Computed values

| crystal | space group | case | measured | method | remark | WF [eV] |
|---|---|---|---|---|---|---|
| TiTaSi4 | Amm2 | (010) surface, 5.3 Å film | - | PBEsol | - | 4.67 |
| RuNiSi4 (101) | P4/mmm | 12.7-Å-thick slab | - | PBE | - | 5.13 |
| NbSiAs (100) | P4/nmm | 10.4-Å-thick slab | - | LDA | - | 4.70 |
| TiReSi | - | (10-10) film, about 8 Å thick (on the ordered crystal's own axes), with Mo for the outermost Re | - | PBEsol | - | 4.50 |
| hcp Cu (0001) | P6_3/mmc | 6.3-Å-thick slab | Cu (Fm-3m): work function 4.7 eV (photoelectric) | vdW-DF-cx | - | 4.87 |
| TiCrH (010) | Amm2 | 4.8-Å-thick slab | - | PBE | doubtful | 3.90 |
| NiAs-type TiS (10-10) | - | 11.3-Å-thick slab | - | PBE+rVV10L | - | 4.04 |
| HfTiVN3 (010) | Imm2 | 4.4-Å-thick slab | - | r2SCAN | doubtful | 2.60 |
| Rb2Pd3Se4 (010) | Fddd | 8.3-Å-thick slab | - | PBE | - | 4.28 |
| LiPd2Cu (110) | Fm-3m | 8.5-Å-thick slab | - | LDA | - | 4.82 |
| Re2AlB2 | Cmmm | (110) surface, 5.8 Å film | - | PBE | - | 4.81 |
| epsilon-Ti2N (001) | - | 6.1-Å-thick slab | - | RPBE | - | 2.47 |
| β-MoSi2 (0001) | - | 11.0-Å-thick slab | MoSi2 (I4/mmm): work function 4.73 eV | r2SCAN | - | 4.12 |
| AgRu | P-6m2 | (11-20) surface, 4.0 Å film | - | r2SCAN | - | 4.36 |
| TiN (110) | - | 8.9-Å-thick slab | TiN (Fm-3m): work function 3.74 eV (approximate value) | vdW-DF | - | 2.93 |
| AsSbSTe2 | - | neutral Sb-on-Te antisite (3-fold site) in a sheet, under +1.6% of biaxial strain in its plane, 35-atom cell | - | PBE+D3 | doubtful | 5.71 |
| Nb2Mn (0001) | P-3m1 | 11.4-Å-thick slab | - | PBE | doubtful | 3.44 |
| MoGeO4 (010) | Cmmm | 6.7-Å-thick slab | - | r2SCAN | not the ground state | 5.50 |
| TiCuAl3 (11-20) | P3m1 | 4.2-Å-thick slab | - | PBEsol | - | 4.18 |
| NiAuSn8 (010) | C222 | 5.7-Å-thick slab | - | r2SCAN | doubtful: the k-mesh, or the interpolation on it, may be too coarse | 4.26 |
| Al | - | (111) film, about 12 Å thick | - | LDA | - | 4.24 |
| BeNi | - | (110) thin film, thickness ~11 Å, Zn replacing the outermost Be atoms | - | PBEsol | - | 4.59 |
| Co (111) | Fm-3m | 14.2-Å-thick slab | Co (fcc, Fm-3m): work function 5 eV | RPBE | - | 4.83 |
| ordered Al0.25In0.75Se | - | Zn replacing In (site 2 of 3) in a sheet, on 1 of 9 sublattice sites | - | PBEsol | - | 5.37 |
| AuSb2 | Pa-3 | (001) surface, 10.2 Å film | - | PBE | - | 4.28 |
| Hf2N2Se (10-11) | P-3m1 | 8.4-Å-thick slab | - | PBEsol | - | 3.44 |
| Fe2CoNi (110) | P4/mmm | 6.2-Å-thick slab | - | AM05 | - | 4.55 |
| ScSbSeTe2 | - | neutral Se-on-Sb antisite in a sheet, 35-atom cell | - | PBE | doubtful | 5.69 |
| HfSi | - | (10-10) thin film, thickness ~13 Å, Pt replacing the outermost Si atoms | - | RPBE | - | 4.02 |
| TiSi | - | (100) thin film, thickness ~10 Å, V replacing the outermost Si atoms | - | LDA | - | 4.05 |
| BiTaSe4 | Cm | sheet, 2 layers | - | LDA | - | 5.72 |
| NbSSe | P6_3mc | two-dimensional (2D) nanosheet, number of layers: 2 | - | PBE | doubtful | 5.86 |